Computed values

GeSi3 (R-3m) by hybrid DFT (HSE06) -> formation enthalpy 0.01 eV/atom
BaAl4 (I4/mmm) by DFT-PBEsol -> shear modulus 36 GPa, Young's modulus E 88 GPa
Cu21Mn3Si3O12(PO4)5 (P3) by DFT (r2SCAN) -> mean atomic volume 11.7 Å³ per atom
Sc2Ge3Br12 (Pm) by r²SCAN+rVV10 -> formation enthalpy -1.20 eV/atom
CaCuI (P-3m1) by DFT (r2SCAN) -> ρ_calc 4.24 g cm⁻³, ΔE vs. competing phases 110 meV per atom, energy of cohesion 3.29 eV/atom, DOS at the Fermi level 0.22 per eV per atom
Li4MgPd4Ga (Cmmm) by DFT (r2SCAN) -> mean atomic volume 14.6 Å³ per atom
CoNi9(001) slab (P21) by DFT (r2SCAN) (remark: on the CoNi3 side of (001), O next to Co and Ni, H to Ni) -> H2O dissociation barrier starting from the gas-phase molecule at the r2SCAN level 0.15 eV, E_a(H2O* dissociation, r2SCAN) 0.68 eV, E_TS for H2O dissociation in r2SCAN 0.15 eV
PtSi2 (Fm-3m) by RPBE (remark: on (111)) -> PZC (RPBE) -0.34 V, C_dl (RPBE) 14.9 μF/cm²
Li3W2N5 (Cmc21), H interstitial (H_i) by the study of a defect in HSE06 (with r²SCAN+rVV10's lattice and size correction) -> HSE06 donor ionisation energy of interstitial hydrogen (level below E_C) 0.16 eV, HSE06-calculated depth ΔE of the deepest defect level from the closer of E_c and E_v 0.16 eV, HSE06 ΔE_form(H_i, q = +1) at the top of the valence band with the chemical potential taken from H2 gas -1.61 eV
Cu2GaO4 (I41/amd) by DFT (r2SCAN) -> shear modulus 55 GPa, Young's modulus E 151 GPa
Ac2Pd6Si(011) slab (Pmmn) by RPBE -> RPBE E_ads(CO2, molecular) -0.56 eV
NiPtBe2 (Fm-3m) by DFT (r2SCAN) -> ρ_calc 11.21 g cm⁻³, ΔE vs. competing phases -31 meV per atom, energy of cohesion 5.13 eV/atom, DOS at the Fermi level 0.36 per eV per atom
La23TcO24(O2)12 (Pm), (011) surface by DFT (r2SCAN) (remark: perhaps lowered by a distortion) -> E_surf 0.55 J m⁻²
ScNi4Sn (F-43m) by DFT (r2SCAN) -> ρ_calc 8.28 g cm⁻³, ΔE vs. competing phases -19 meV per atom, energy of cohesion 4.70 eV/atom, DOS at the Fermi level 0.72 per eV per atom
GeSi4P5 (P42/m) by DFT (r2SCAN) -> magnetic moment per atom 0.00 μB per atom
thorium ditelluride (ThTe2) (P-3m1), start: r²SCAN by GW (G₀W₀@r²SCAN) -> calculated energy gap 2.13 eV
Mg2TeSe (P-4m2) by a search for surface states (r²SCAN+rVV10) (remark: may differ on a face or cut of like energy) -> calculated combined extension of occupied and unoccupied surface states into the gap 0.22 eV, calculated extent of occupied surface states into the band gap 0.22 eV, calculated extent of unoccupied surface states into the band gap 0.00 eV
Mg11InSe8S4(001) slab (P1) by DFT (r2SCAN) -> E_surf 0.54 J m⁻²
Zr4Fe6RuAl (P-3m1) by DFT (r2SCAN) -> compression modulus 137 GPa
Mn7Si2B6 (Cmmm) by DFT (r2SCAN) (remark: the magnetic order is undecided) -> magnetic moment per atom 0.71 μB per atom
Cu3Al2Te5 (Cmc21) by DFT (r2SCAN) -> calculated energy gap 0.00 eV
magnesium thioaluminate (MgAl2S4) (R-3m), (0001) face by r²SCAN+rVV10 -> ionization energy (IE) calculated with a semilocal XC functional 5.60 eV, CBM depth below vacuum (semi-local functional) 3.12 eV
hexagonal dicobalt germanide by DFT (r2SCAN) -> mean atomic volume 11.5 Å³ per atom
Cs2SnF4(010) slab (Cmcm) by DD-RSH-CAM, as a correction to r²SCAN (remark: about 1.2 eV less on a face of like energy) -> ionisation energy of the most stable surface (DD-RSH-CAM) 5.83 eV, E_vac − E_CBM (DD-RSH-CAM) 1.60 eV
Ta2N3 (Cmcm) by DFT (r2SCAN) -> ρ_calc 11.02 g cm⁻³, ΔE vs. competing phases 199 meV per atom, energy of cohesion 7.15 eV/atom, DOS at the Fermi level 0.27 per eV per atom
YInSe2 (R-3m) by r²SCAN+rVV10 -> ρ_calc 5.36 g cm⁻³, ΔE vs. competing phases 33 meV per atom, energy of cohesion 4.60 eV/atom
ZrSnSe4 (Cmc21) by a learned potential, on slabs that it relaxed and DFT didn't -> average surface energy of the equilibrium crystal shape from slabs relaxed with a machine-learned potential rather than DFT 0.33 J m⁻², Wulff area fraction of the main facet family from slabs relaxed with a machine-learning potential but not with DFT 43 %, flatness of the Wulff construction from slabs optimized with a machine-learned interatomic potential and not with DFT 2.36, equilibrium crystal shape (ECS) elongation from MLFF-relaxed slabs without DFT relaxation 1.96, equilibrium morphology sphericity (slabs optimised by ML potential, not by DFT) 0.74
Li2CuAl3Ge6N12 (Pc) by hybrid DFT (HSE06) -> calculated energy gap 2.83 eV
Ti5V4C6 (C2/m) by DFT (r2SCAN) -> magnetic moment per atom 0.00 μB per atom
wolframite-type manganese(II) molybdate(010) slab by r²SCAN+U -> E_surf 0.48 J m⁻²
Ag5CuV2O8(11-2) slab (P1) by DFT (r2SCAN) -> E_surf 0.53 J m⁻²
HfTiPbN (P-6m2), (0001) surface by DFT (r2SCAN) -> E_surf 0.96 J m⁻²